Calculated properties

splitting of chemisorbed Ru(C₆H₆) into a ruthenium adatom and adsorbed C₆H₆ on Ru(0001) / optB88-vdW//rev-vdW-DF2 (remark: the same calculation in rev-vdW-DF2 missed its lab check; DFT didn't follow the whole path) / activation barrier relative to the adsorbed reactant 0.75 eV
surface reaction CHCHCHCHC_ads → CHCHCHC_ads + CH_ads at the Al/Ir-terminated (110) surface of IrAl / optB88-vdW//rev-vdW-DF2 (remark: the same calculation in rev-vdW-DF2 missed its lab check) / activation barrier relative to the adsorbed reactant 1.09 eV
CH₂NH(a) → CHNH(a) + H(a) on the Si-terminated (112) face of the tetragonal polymorph of MoSi₂ / rev-vdW-DF2 (remark: this method missed its lab check) / activation barrier relative to the adsorbed reactant 1.14 eV / E_TS − E(gas-phase reactant) -0.62 eV
reaction MoH2Cp2* → MoHCp2* + H* on Mo(110) precovered with 11.4 H per nm², cell cross-section 1.75 nm^2 / r2SCAN+rVV10//rev-vdW-DF2 (remark: the same calculation in rev-vdW-DF2 missed its lab check on clean surfaces' barriers; an adsorbed state may be short-lived) / activation barrier relative to the adsorbed reactant 0.41 eV
reaction Ni(tmeda)* → Ni(CH3N(CH3)CH2CHN(CH3)CH3)* + H* on Ni-terminated δ-Ni2Si(100) (axes b < a < c), tmeda: tetramethylethylenediamine / rev-vdW-DF2 (remark: this method missed its lab check; the barrier may be too low, as DFT didn't follow the whole path) / activation barrier relative to the adsorbed reactant 1.10 eV
the reaction CH2C(O)CC(CH)O* → CH2C(O)CCO* + CH* on Ir(211) / r2SCAN+rVV10//rev-vdW-DF2 (remark: the same calculation in rev-vdW-DF2 missed its lab check) / activation barrier relative to the adsorbed reactant 1.38 eV
formation of CHCCCHC* and an adsorbed hydrogen atom from CHCHCCHC* on silicon-terminated C49-type TiSi₂(021) (Miller indices for a < c < b) / r2SCAN+rVV10//rev-vdW-DF2 (remark: the same calculation in rev-vdW-DF2 missed its lab check; the saddle has no imaginary mode on a rigid slab) / activation barrier relative to the adsorbed reactant 2.01 eV
the reaction SiH2N(C(CH3)(NCH(CH3)2))(CH(CH3)2)* → SiHN(C(CH3)(NCH(CH3)2))(CH(CH3)2)* + H* on Co/Si-terminated CoSi2(110) / r2SCAN+rVV10//rev-vdW-DF2 (remark: the same calculation in rev-vdW-DF2 missed its lab check) / activation barrier relative to the adsorbed reactant 0.26 eV
CH₂C(O)CHCO* → CH₂C(CH)O* + CO* on Rh(111) / optB88-vdW//rev-vdW-DF2 (remark: the same calculation in rev-vdW-DF2 missed its lab check) / activation barrier relative to the adsorbed reactant 0.81 eV
the reaction TaCl* → Ta* + Cl* on Si-terminated TaSi2(10-12) / optB88-vdW//rev-vdW-DF2 (remark: the same calculation in rev-vdW-DF2 missed its lab check) / activation barrier relative to the adsorbed reactant 1.62 eV
dissociation of SiCl₃N(C(CH₃)(NCH₃))(CH₃)* into Me-amd* and SiCl₃* on the Si-terminated (011) surface of MnP-type RhSi (axes b < a < c), Me-amd: N,N'-dimethylacetamidinate / r2SCAN+rVV10//rev-vdW-DF2 (remark: the same calculation in rev-vdW-DF2 missed its lab check; a lower, chelated state may have been missed; a lower path, on which other bonds change too, may exist; only an estimate, as no saddle converged) / activation barrier relative to the adsorbed reactant 1.61 eV
reaction AlH(iPr-amd)* → AlH* + iPr-amd* on Al/Co-terminated CoAl(110), iPr-amd: N,N'-diisopropylacetamidinate / rev-vdW-DF2 (remark: this method missed its lab check; a much lower path may exist; DFT didn't follow the whole path) / activation barrier relative to the adsorbed reactant 2.41 eV